DFT results

* SnSi5 [I-4m2], uniaxial ε_[001] = +3%, ε_⊥ = 0: revPBE0 calculated smallest direct gap 1.746 eV
* In4AlAs5 [I-4m2]: r2SCAN lattice constant a 4.256 Å, lattice constant c 30.09 Å, density 5.244 g/cm³, mean distance to the nearest neighbour 2.592 Å
* K2PdO2 [Cmc21]: MS-B86bl formation energy -0.9 eV per atom
* Cd4SSeTe2 [Amm2]: LDA mean electron effective mass 0.05 electron masses
* NaCl-type thorium mononitride: r2SCAN density of states within about 0.2 eV of the Fermi level 0.475 states/eV per atom, mean Fermi velocity 7.289 10⁵ m/s, shear modulus (Hill average) 90.87 GPa, Young's modulus (Hill average) 234.6 GPa, elastic constant C11 340.1 GPa, elastic constant C12 110.6 GPa
* ilmenite-type lithium niobate [R-3]: r2SCAN lowest optical phonon at the zone centre (negative if imaginary) 173.8 cm⁻¹, mean electronic relative permittivity 4.153, long-wavelength refractive index (mean over directions) 2.038, birefringence (extraordinary less ordinary index) -0.388 [measured: LiNbO3 (R3c): electronic permittivity = 4.5 (single crystal, at 1060 nm, square of refractive index at 1.06 um), refractive index = 2.29 (at 633 nm, zero field), size of the birefringence = 0.09 (single crystal, at 589 nm)]
* Hf2N [Pnnm]: optPBE-vdW density of states within about 0.2 eV of the Fermi level 0.458 states/eV per atom, energy relative to the P-3m1 structure 1.01 meV/atom
* CdPd5As [P4/mmm]: MACE-MPA-0 (machine-learned potential) (remark: without LO-TO splitting) highest zone-center phonon frequency 208 cm⁻¹